BEEF-vdW gives CoTi (Pm-3m, no. 221) (+2% isotropic strain within the (110) plane) a net moment of 0.5 μB/atom.